Mg3Zn2O5 (space group #12)
functional: DFT-PBE
shortest interatomic distance d_min: 2.115 Å

Zn2CdS3 (space group Cmc21), (100) surface, 11.9 Å film
functional: DFT-r2SCAN
ionization potential: 6.52 eV

ScSnSe2I (space group #119), point defect Al_Sn, substituted fraction x = 1/5
functional: DFT-PBEsol
remark: doubtful: it includes the strain energy of another functional's geometry
substitution energy E_sub: -0.09 eV

MgCdIn4O8 (space group #216), point defect Mg_In^{0}, calculated in a cell of 28 atoms
functional: DFT-r2SCAN
calculated maximum bandgap in the neighbourhood of the Fermi energy: 1.994 eV
calculated E_LUMO − E_HOMO: 0.000 eV

CaLa5 (space group #12)
functional: BLYP
remark: doubtful: it includes the strain energy of another functional's geometry
formation enthalpy: 0.02 eV per atom

ScAlN2(11-20) surface (space group #166), thickness t = 9.1 Å
functional: rev-vdW-DF2
calculated direct band gap: 1.225 eV

In2O3(001) surface (space group #15), thickness t = 10.6 Å
functional: DFT (LDA)
ionization potential: 6.64 eV
experiment: In2O3 (Ia-3): ionisation energy 8.15 eV

AlB3N2P2(010) surface (space group #8), thickness t = 4.6 Å
functional: HSE06@PBE
EA: 4.55 eV

WRu3 (space group #194)
functional: DFT-PBEsol
average volume per atom: 13.9 Å3/atom

YCuZn2 (space group #225)
functional: WC
remark: doubtful: it includes the strain energy of another functional's geometry
ΔE_mix vs. Pm-3m YZn and Pm-3m CuZn: 0.377 meV atom⁻¹

Mg2CdHg3Te6 (space group C2)
functional: DFT-PBEsol
effective mass of electrons: 0.04 mₑ

Ba3CaH8 (space group #221), point defect v_H^{0}, 48-atom simulation cell, with respect to the elemental phases
functional: SevenNet-0 (machine-learned potential)
energy of formation: 0.17 eV